According to DFT-r2SCAN, CuRuY₂ (space group Fm3̄m) has an ε2 at 0.5 eV excluding the intraband (Drude) term of 15, an ε2 at 0.75 eV excluding the intraband (Drude) term of 40, an ε2 at 1 eV excluding the intraband (Drude) term of 43, an ε2 at 1.25 eV excluding the intraband (Drude) term of 26, an ε2 at 1.5 eV excluding the intraband (Drude) term of 20 and an ε2 at 2 eV excluding the intraband (Drude) term of 15.
According to DFT-r2SCAN, AuCu₄U (space group F4̄3m) has an ε2 at 3 eV excluding the intraband (Drude) term of 16 and an ε2 at 5 eV excluding the intraband (Drude) term of 10.
According to DFT-r2SCAN, YHfPt2 (space group P21/m) has an ε2 at 0.5 eV excluding the intraband (Drude) term of 57, an ε2 at 0.75 eV excluding the intraband (Drude) term of 44, an ε2 at 1 eV excluding the intraband (Drude) term of 34, an ε2 at 1.25 eV excluding the intraband (Drude) term of 27, an ε2 at 1.5 eV excluding the intraband (Drude) term of 23 and an ε2 at 2 eV excluding the intraband (Drude) term of 21.
According to DFT-r2SCAN, SrNiZnGa (space group R3m) has an ε2 at 0.5 eV excluding the intraband (Drude) term of 59, an ε2 at 0.75 eV excluding the intraband (Drude) term of 31, an ε2 at 1 eV excluding the intraband (Drude) term of 18, an ε2 at 1.25 eV excluding the intraband (Drude) term of 14, an ε2 at 1.5 eV excluding the intraband (Drude) term of 10 and an ε2 at 2 eV excluding the intraband (Drude) term of 8.6.
According to DFT-r2SCAN, Na2Li5Sn4 (space group R-3m) has an ε2 at 0.5 eV excluding the intraband (Drude) term of 12, an ε2 at 0.75 eV excluding the intraband (Drude) term of 15, an ε2 at 1 eV excluding the intraband (Drude) term of 20, an ε2 at 1.25 eV excluding the intraband (Drude) term of 12, an ε2 at 1.5 eV excluding the intraband (Drude) term of 10 and an ε2 at 2 eV excluding the intraband (Drude) term of 12.
At the DFT-r2SCAN level, Rh₂Ca₂Ge (space group Fdd2) shows an ε2 at 0.5 eV excluding the intraband (Drude) term of 47, an ε2 at 0.75 eV excluding the intraband (Drude) term of 38, an ε2 at 1 eV excluding the intraband (Drude) term of 26, an ε2 at 1.25 eV excluding the intraband (Drude) term of 21, an ε2 at 1.5 eV excluding the intraband (Drude) term of 19 and an ε2 at 2 eV excluding the intraband (Drude) term of 14.
At the DFT-r2SCAN level, Zn₃Au₄Mg₂ (space group C2/m) shows an ε2 at 3 eV excluding the intraband (Drude) term of 6.5 and an ε2 at 5 eV excluding the intraband (Drude) term of 3.6.
According to DFT-r2SCAN, Ga₃PdSc (space group Pm3̄m) has an ε2 at 3 eV excluding the intraband (Drude) term of 16 and an ε2 at 5 eV excluding the intraband (Drude) term of 8.9.
According to DFT-r2SCAN, MoRhPd2 (space group R3m) has an ε2 at 3 eV excluding the intraband (Drude) term of 18 and an ε2 at 5 eV excluding the intraband (Drude) term of 7.0.
According to DFT-r2SCAN, ZnAu₂Ag₉ (space group P4/mmm) has an ε2 at 0.5 eV excluding the intraband (Drude) term of 100, an ε2 at 0.75 eV excluding the intraband (Drude) term of 31, an ε2 at 1 eV excluding the intraband (Drude) term of 12, an ε2 at 1.25 eV excluding the intraband (Drude) term of 5.7, an ε2 at 1.5 eV excluding the intraband (Drude) term of 3.3 and an ε2 at 2 eV excluding the intraband (Drude) term of 1.6.
According to DFT-r2SCAN, Mg2Au8Al (space group Immm) has an ε2 at 3 eV excluding the intraband (Drude) term of 7.0 and an ε2 at 5 eV excluding the intraband (Drude) term of 4.2.
According to DFT-r2SCAN, AuCuZr (space group I4mm) has an ε2 at 3 eV excluding the intraband (Drude) term of 11 and an ε2 at 5 eV excluding the intraband (Drude) term of 12.